Zr<sub>3</sub>Tc<sub>2</sub>Pd (P4/mmm) by r²SCAN => bulk modulus 168 GPa
CaAl<sub>2</sub>Ge<sub>2</sub>O<sub>8</sub> (P-3) by r²SCAN => bulk modulus 100 GPa